formula	space group	system	theory	result
MgZn₂O₃	Imm2, no. 44	(132) slab, MgZn₂O₃ termination above MgZn₂O₃, from the bulk band edges	HSE06	electron affinity 3.59 eV
Tb2RuB6	Pbam	neutral Ru vacancy, Ru-rich	r²SCAN	unrelaxed formation energy 3.82 eV; change of net moment without 4f moments 0.0 μB